SiO2(101) (α-cristobalite, single SiOH: 4.9 nm⁻²), O atom (bonded to W; one of 2 alike) of intact adsorbed WO2Cl2, θ = 0.61 nm⁻² / HSE06 ΔSCF on r2SCAN+rVV10 geometries (remark: not checked against measurements) / chemical shift ΔE_b of the oxygen 1s binding energy relative to oxygen bonded to tungsten in WO2Cl2 vapour -0.81 eV
the reaction Ti(C6H6)2* → Ti(cyclo[CCHCHCHCHCH])(C6H6)* + H* on N/Ti-terminated TiN(100) / optB88-vdW//rev-vdW-DF2 (remark: the same calculation in rev-vdW-DF2 missed its lab check; the barrier may be too low, as DFT didn't follow the whole path) / transition-state energy relative to the adsorbed reactant 0.99 eV / saddle-point energy with respect to the gaseous reactant -0.10 eV